First-principles data

* gaseous tantalum pentachloride (TaCl5), Cl atom (bonded to Ta; Cl-Ta 2.32 Å; one of 2 alike), isolated molecule: PBEsol ΔSCF on r2SCAN+rVV10 geometries (remark: its lab check passed, but lacked some of these elements) vacuum-referenced Cl 2p3/2 core-level binding energy calibrated against one experimental peak 205.57 eV, Cl 2p3/2 XPS chemical shift referenced to the Cl atom bonded to H in the free HCl molecule -1.82 eV
* amorphous phase of InGaZnO$_4$ (270 K/ps quench), O atom (bonded to 1 In, 1 Ga and 2 Zn; 1.99 Å from the defect) at an O vacancy (charge +2; the missing O was bonded to 1 In and 2 Ga; nearest metals Ga at 1.6 Å, Ga at 2.1 Å, In at 2.3 Å, In at 3.3 Å and Zn at 3.6 Å): DFT-r2SCAN (remark: not checked against measurements; a learned potential made the glass; includes a lasting rearrangement of the glass; without the cell's charged background, about 0.2 eV higher per unit of positive charge; with the core hole its sign may differ) initial-state contribution to the O 1s binding energy shift from the average over O atoms in the defect-free film 0.55 eV, initial-state chemical shift of the O 1s XPS binding energy from the same atom's defect-free value 0.48 eV
* CHNH* dissociation to HCN* and H* on C54-phase TiSi$_2$(131) with mixed Si/Ti termination (indexed with a < b < c): optB88-vdW//rev-vdW-DF2 (remark: the same calculation in rev-vdW-DF2 missed its lab check) barrier height from the adsorbed reactant to the transition state 1.08 eV
* ZrO$_2$ in the monoclinic P21/c phase, Nb substituting on 12.5% of cation sites and N on 6.25% of anion sites, fully relaxed Zr$_{28}$Nb$_4$O$_{60}$N$_4$ supercell, one special quasi-random structure: DFT-HSE06 (remark: not checked against measurements) calculated band-gap energy (counting any defect levels) 4.1 eV
* D024 ZrPd$_3$ (P6$_3$/mmc), crystal structure from r2SCAN: LAK product of bulk resistivity and electron mean free path for current along a, with constant mean free path 39.1 ×10⁻¹⁶ Ω m², ρλ along the c axis at constant λ 23.7 ×10⁻¹⁶ Ω m², resistivity-mean free path product ρλ in the constant-λ approximation (from the orientationally averaged conductivity) 32.1 ×10⁻¹⁶ Ω m²
* niobium digermanide (NbGe$_2$) (P6$_2$22), crystal structure from r2SCAN: LAK product of bulk resistivity and electron mean free path for current along a, with constant mean free path 18.2 ×10⁻¹⁶ Ω m², ρλ along the c axis at constant λ 18.7 ×10⁻¹⁶ Ω m², resistivity-mean free path product ρλ in the constant-λ approximation (from the orientationally averaged conductivity) 18.3 ×10⁻¹⁶ Ω m²
* the gas-phase dissociative electron attachment e⁻ + WF4 → WF3 + F⁻: PBE0-D3(BJ)//ωB97X-D3(BJ) (remark: not checked against measurements; a ground state's spin is unsure) thermodynamic threshold (T = 0 K) 1.98 eV
* wurtzite AlN (P63mc), Cr on Al's site, charge +1, 2 unpaired electrons, no free-carrier scattering, 1e20 defects/cm³: PBEsol (partly with r2SCAN force constants) + T-matrix and Boltzmann transport (remark: the same calculation in r2SCAN missed its lab check on dopants that give free carriers; leaves out scattering by the defect's spin or reorientation) average mass-only phonon-defect scattering rate at 2 THz 0.13 ns⁻¹, average mass-only phonon-defect scattering rate at 3 THz 0.77 ns⁻¹, average mass-only phonon-defect scattering rate at 4 THz 3.3 ns⁻¹, average mass-only phonon-defect scattering rate at 6 THz 48 ns⁻¹, average mass-only phonon-defect scattering rate at 8 THz 42 ns⁻¹, average mass-only phonon-defect scattering rate at 12 THz 33 ns⁻¹
* gas-phase electron–SiF$_2$(OH) collision process yielding the SiF(OH)⁺ fragment ion, a neutral F atom and 2 free electrons: PBE0-D3(BJ)//ωB97X-D3(BJ) (remark: not checked against measurements) thermodynamic threshold (T = 0 K) 14.26 eV
* substrate-free ZrO$_2$ film 5 cation layers thick, cut parallel to the (111) plane of the monoclinic P21/c crystal, HF adsorbed on both faces, 1 per 49 Å² on each: PBEsol on r2SCAN+rVV10 geometries (remark: not checked against measurements) surface energy per unit area (mean of both faces, relative to the crystal and free HF at 0 K) 0.6 J/m2, E − E$_{ref}$ (ref.: bulk monoclinic P21/c with isolated HF at 0 K) 190.4 meV per cation, ΔE per adsorbed HF with respect to the clean film (negative when adsorption is favored) -2.053 eV
* bare Cu$_2$O(111) surface, ordered monolayer of the sulfonic acid C18H38O3S (R-SO3H → RSO3* + H*, R = octadecyl, H* on a surface anion), 4.84 molecules/nm², 3 per cell: BEEF-vdW on rev-vdW-DF2 geometries (remark: this kind of calculation missed its lab check; such changes were mostly too negative; a non-stoichiometric surface may be more stable; not every molecule is bonded to the surface; protons moved, so the layer isn't quite the equation's product; includes a rearrangement of the surface) work function change upon coating (vacuum level shift, no band bending) -1.29 eV
* amorphous phase of In-Ga-Zn-O with 1:3:6 cation stoichiometry, O atom (bonded to 1 Ga and 3 Zn at 1.86 to 2.46 Å), quenched, defect-free, sample ID 4: LAK on r2SCAN geometries (remark: such values missed their lab check; a learned potential made the glass) NQCC C_Q for ¹⁷O -2.83 MHz